Calculated properties

| Compound | Space group | Case | Functional | Remark | Result |
|---|---|---|---|---|---|
| Gd2Pd6In | P-3m1 | -1.5% uniaxial strain along [0001] | PBEsol+DMFT | - | largest lasting moment of a d shell in the paramagnet 0.011 μB; largest instantaneous moment of a d shell 0.691 μB; mass enhancement of the quasiparticles 1.013 |
| RhNi4 | I4/mmm | under biaxial strain of +2% in the (001) plane | PBEsol+DMFT | - | largest lasting moment of a d shell in the paramagnet 0.346 μB; largest instantaneous moment of a d shell 1.263 μB; mass enhancement of the quasiparticles 2.075 |
| Mn3CoNi12 | P4/mmm | - | PBEsol+DMFT | - | largest lasting moment of a d shell in the paramagnet 3.475 μB; largest instantaneous moment of a d shell 3.648 μB |
| VCrPt6 | P4/mmm | (001) in-plane biaxial strain of +1.5%, no out-of-plane cell relaxation | PBEsol+DMFT | - | largest lasting moment of a d shell in the paramagnet 4.011 μB; largest instantaneous moment of a d shell 4.151 μB |
| FeRh2Pt3 | Cm | at the lattice parameters of FeCo2Pt3 | PBEsol+DMFT | - | largest lasting moment of a d shell in the paramagnet 2.148 μB; largest instantaneous moment of a d shell 2.576 μB |
| Co4Rh5Zn | P4/mmm | - | PBEsol+DMFT | - | largest lasting moment of a d shell in the paramagnet 1.203 μB; largest instantaneous moment of a d shell 1.799 μB; mass enhancement of the quasiparticles 2.558 |
| Cr2Fe5Pd3 | P2/m | +2.25% shear strain between [001] and [010] | PBEsol+DMFT | doubtful: the cells may differ in a second way, such as a distortion that only some of them made, so their differences needn't come from the stated change | largest lasting moment of a d shell in the paramagnet 2.725 μB; largest instantaneous moment of a d shell 3.235 μB |
| MnFe4Pd2Ni | P4/mmm | [100] axis strained uniaxially by +2.4% | PBEsol+DMFT | - | largest lasting moment of a d shell in the paramagnet 3.419 μB; largest instantaneous moment of a d shell 3.622 μB |
| PdNi2 | P-3m1 | - | PBEsol+DMFT | - | largest lasting moment of a d shell in the paramagnet 0.489 μB; largest instantaneous moment of a d shell 1.051 μB; mass enhancement of the quasiparticles 2.776 |
| FePt3Ni4 | Immm | - | PBEsol+DMFT | - | largest lasting moment of a d shell in the paramagnet 2.758 μB; largest instantaneous moment of a d shell 2.932 μB |
| Cr3FeCo4 | I4/mmm | +3% biaxial strain in the (001) plane, other dimensions held | PBEsol+DMFT | - | largest lasting moment of a d shell in the paramagnet 1.261 μB; largest instantaneous moment of a d shell 2.169 μB; mass enhancement of the quasiparticles 1.942 |
| SrCrF6 | Fm-3m | - | PBEsol+DMFT | - | largest lasting moment of a d shell in the paramagnet 1.954 μB; largest instantaneous moment of a d shell 2.195 μB |